Calculated properties

interstitial boron just below the tantalum (110) surface, 1.6 B atoms/nm², most stable site up to 2.15 Å deep by BEEF-vdW on rescaled rev-vdW-DF2 geometries (remark: the same calculation in rev-vdW-DF2 missed its lab check on pure metals) -> absorption energy (B taken from gaseous BH3 minus 3/2 H2, negative if exothermic) -1.03 eV, energy relative to B on the surface -0.06 eV